{"compound": "hydroxylated (101) face of α-cristobalite SiO2 with 4.9 OH nm⁻² present as single silanols", "system": "band of the O-H stretch of weakly hydrogen-bonded OH bonded to Si (the higher in wavenumber of 2 such; one mode per cell) at the reacting site after the step Mg-O-H* + HfCl4 → Mg-O-HfCl3* + HCl (earlier: MgCp2 binds at O-H and loses Cp as CpH, then H2O replaces the grafted group's Cp with OH, releasing CpH), cell area 1.6 nm²", "method": "r²SCAN+rVV10", "remark": "the product may have lower forms", "d_avg of the bonds involved in the stretching mode [angstrom]": 0.963, "interatomic force constant along the bond axis, from the Cartesian Hessian [eV/Å²]": 49.5, "H-bond length d(H···O) [angstrom]": 2.46}